hydroxylated α-cristobalite SiO₂(101) (4.9 OH/nm², single silanols), etch step (*O)3SiF + HCOOH(g) → (*O)2SiF(OCHO) + *OH (HCOOH breaking the Si-O back bond), periodic slab with a lateral area of 1.63 nm²; RPBE//r2SCAN+rVV10 (remark: not checked against measurements); E_ads of the reactant (negative if bound) -0.18 eV; reaction energy from separated reactants to product 1.47 eV; ΔE_rxn (separated reactants → product, best site found) 0.73 eV
C₂H₃⁻ + O dissociation channel of electron attachment to an isolated CH₂CHO molecule, parent molecule: vinoxy radical; ωB97M-V//ωB97X-D3(BJ) (remark: not checked against measurements); thermodynamic threshold energy at 0 K 4.81 eV